First-principles data

PbB2GeO6 in R-3, -3% biaxial strain in the (0001) plane; HSE06@PBE; calculated bandgap energy: 5.36 eV
rhodochrosite (MnCO3) in R-3c, -2% biaxial strain in the (0001) plane; DFT-PBE; maximum local spin moment: 4.478 μ_B; strain energy: 5.927 meV per atom; average in-plane normal stress (+ tensile, − compressive): -4.278 GPa [measured: unstrained MnCO3 (calcite, R-3c): ordered moment = 5 μB (for Mn)]
Ag3As in Pmm2; DFT-PBEsol; volume: 17.1 Å³/atom
zinc-blende GaP in F-43m; PBE+D3; calculated bandgap energy: 1.58 eV [measured: band gap = 2.26 eV (cubic, 300 K)]